Calculated properties

Calculations on the gas-phase reaction e + CH2SiH3 → CH2⁺ + SiH3 + 2e (parent molecule: silylmethyl radical) with B2GP-PLYP-D3(BJ)//ωB97X-D3(BJ) (remark: not checked against measurements) yield a 0 K thermochemical limit for the reaction of 14.38 eV.

Calculations on the gas-phase dissociative electron attachment e⁻ + PdI → Pd + I⁻ with PBE0-D3(BJ)//ωB97X-D3(BJ) (remark: not checked against measurements; includes a large, rough spin-orbit shift) yield a 0 K thermochemical limit for the reaction of -0.77 eV.

Calculations on the gas-phase dissociative electron attachment e⁻ + i-C4H10 → iPr⁻ + CH3 (parent molecule: isobutane) with r²SCAN-D4//ωB97X-D3(BJ) (remark: not checked against measurements) yield a 0 K thermochemical limit for the reaction of 3.70 eV.

With PBE0-D3(BJ)//ωB97X-D3(BJ), we obtain for the gas-phase dissociative ionization e⁻ + La(OMe)2 → La(OMe) + OCH3⁺ (rearranged) + 2 e⁻ (remark: not checked against measurements) a 0 K thermochemical limit for the reaction of 11.90 eV.

Calculations on the MoO2Cl(AsH3)⁺ + Cl + 2e⁻ channel in electron ionization of gaseous MoO2Cl2(AsH3) with r²SCAN-D4//ωB97X-D3(BJ) (remark: not checked against measurements) yield a 0 K thermochemical limit for the reaction of 11.02 eV.

With B2GP-PLYP-D3(BJ)//ωB97X-D3(BJ), we obtain for the gas-phase dipolar dissociation e⁻ + Ge2H6 → GeH3⁺ + GeH3⁻ + e⁻ (remark: not checked against measurements) a 0 K thermochemical limit for the reaction of 9.39 eV.

With ωB97M-V//ωB97X-D3(BJ), we obtain for the appearance of Cu⁺ from gas-phase CuI under electron impact (co-products: I + 2 e⁻) (remark: not checked against measurements; includes a large, rough spin-orbit shift) a 0 K thermochemical limit for the reaction of 10.48 eV.

With r²SCAN-D4//ωB97X-D3(BJ), we obtain for the gas-phase dissociative ionization e⁻ + Ni(vtms)(CO)2 → Ni(vtms)(CO)⁺ (rearranged) + CO + 2 e⁻ (vtms: vinyltrimethylsilane) (remark: not checked against measurements; the double hybrid and the other functionals disagree) a 0 K thermochemical limit for the reaction of 8.91 eV.

With r²SCAN-D4//ωB97X-D3(BJ), we obtain for the V(NH2)⁺ + NH2⁻ channel in the electron-impact ion-pair dissociation of gas-phase V(NH2)2 (remark: not checked against measurements) a 0 K thermochemical limit for the reaction of 9.78 eV.

With B2GP-PLYP-D3(BJ)//ωB97X-D3(BJ), we obtain for the gas-phase ion-pair formation e⁻ + NsBu2 → CH3CH2CH(CH3)NC(CH3)CH2CH3⁺ + H⁻ + e⁻ (parent molecule: di-sec-butylaminyl radical) (remark: not checked against measurements) a 0 K thermochemical limit for the reaction of 8.60 eV.

With PBE0-D3(BJ)//ωB97X-D3(BJ), we obtain for the gas-phase dissociative electron attachment e⁻ + BiBr3 → BiBr2⁻ + Br (remark: not checked against measurements) a 0 K thermochemical limit for the reaction of 0.13 eV.

With PBE0-D3(BJ)//ωB97X-D3(BJ), we obtain for the gas-phase dissociative electron attachment e⁻ + Zn(OtBu)2 → Zn(OtBu) + OtBu⁻ (remark: not checked against measurements) a 0 K thermochemical limit for the reaction of 1.86 eV.